La2Zn4Al3Si (P-4m2) by r2SCAN+D3(BJ) -> electronic DOS in a window of about ±0.4 eV centered on the Fermi energy 0.270 states/eV per atom
tetragonal BiCa (P4/mmm), neutral bismuth vacancy (VBi), simulation box of 32 atoms by PBEsol -> electronic DOS in a window of about ±0.4 eV centered on the Fermi energy 0.392 states/eV per atom
trigonal IrLa₆Te₂ (P31m), phosphorus-on-tellurium substitution (PTe), 1/6 substitution by HSE06 -> electronic DOS in a window of about ±0.4 eV centered on the Fermi energy 0.804 states/eV per atom
orthorhombic InLa₂Pt₃Si₄ (C222), arsenic-on-silicon substitution (AsSi) (site 3 of 3), 1/12 substitution by PBEsol -> electronic DOS in a window of about ±0.4 eV centered on the Fermi energy 0.302 states/eV per atom
hexagonal Bi₅La₃Ti (P6₃/mcm), scandium-on-lanthanum substitution (ScLa), 1/12 substitution by PBEsol (remark: doubtful) -> electronic DOS in a window of about ±0.4 eV centered on the Fermi energy 0.453 states/eV per atom
BaCaMn2O5 (P4/mmm), Na substituting for Ca, 1 in 4 by r2SCAN+rVV10 (remark: not the ground state) -> electronic DOS in a window of about ±0.4 eV centered on the Fermi energy 0.165 states/eV per atom, spin polarization P close to the Fermi level 99.52 %, total spin moment m_s of the cell 31 Bohr magnetons, largest atomic spin magnetic moment 3.348 Bohr magnetons
hexagonal Ge₃Sc₅ (P6₃/mcm), tungsten-on-scandium substitution (WSc) (8-fold site), 1/20 substitution by SOGGA11 -> electronic DOS in a window of about ±0.4 eV centered on the Fermi energy 0.683 states/eV per atom
tetragonal NbRu₆Ta₂Ti₃ (P4mm) by PBEsol -> electronic DOS in a window of about ±0.4 eV centered on the Fermi energy 1.010 states/eV per atom
low-temperature orthorhombic La₂NiO₄, europium-on-lanthanum substitution (EuLa), with 12.5% europium by PBEsol -> electronic DOS in a window of about ±0.4 eV centered on the Fermi energy 0.528 states/eV per atom, spin polarization P close to the Fermi level 41.01 %, total spin moment m_s of the cell 9.47 Bohr magnetons, largest atomic spin magnetic moment 6.445 Bohr magnetons
cubic Au₄GeSb₃ (Pm-3m), indium-on-gold substitution (InAu) (next to 6 Sb), 1/16 substitution by vdW-DF3-opt2 -> electronic DOS in a window of about ±0.4 eV centered on the Fermi energy 0.434 states/eV per atom
orthorhombic Cu₃GaSr₄ (Pmm2), platinum-on-copper substitution (PtCu) (site 2 of 3), 1/12 substitution by MS-PBEl -> electronic DOS in a window of about ±0.4 eV centered on the Fermi energy 0.651 states/eV per atom
orthorhombic AlMg₅Sc₆ (Cmmm), tin-on-magnesium substitution (SnMg) (next to 6 Mg and 8 Sc), 1/15 substitution by r2SCAN+D3(BJ) -> electronic DOS in a window of about ±0.4 eV centered on the Fermi energy 0.828 states/eV per atom
MnCo3PtNi3 (Pmm2), Cu substituting for Co (next to 4 Co, 2 Mn, 4 Ni and 2 Pt), 1 in 12 by PBEsol -> electronic DOS in a window of about ±0.4 eV centered on the Fermi energy 1.346 states/eV per atom, spin polarization P close to the Fermi level -24.74 %, total spin moment m_s of the cell 37.41 Bohr magnetons, largest atomic spin magnetic moment 2.924 Bohr magnetons
1T-PdTe₂, calcium-on-palladium substitution (CaPd), 1/9 substitution by HSE06 -> electronic DOS in a window of about ±0.4 eV centered on the Fermi energy 0.369 states/eV per atom
Ir2NiCu2Al3 (Cmm2), neutral Cu vacancy, 32-atom cell by PBEsol -> electronic DOS in a window of about ±0.4 eV centered on the Fermi energy 0.519 states/eV per atom
orthorhombic AgBa₂Ga₄Ge₃ (C222) by PBEsol -> electronic DOS in a window of about ±0.4 eV centered on the Fermi energy 0.353 states/eV per atom